{"formula": "TaS (tantalum monosulfide)", "sg": "I41md", "xc": "M11-L", "N(E) within ~0.2 eV of EF [states/eV per atom]": 0.501, "mean magnitude of the group velocity on the Fermi surface [10⁵ m/s]": 4.865}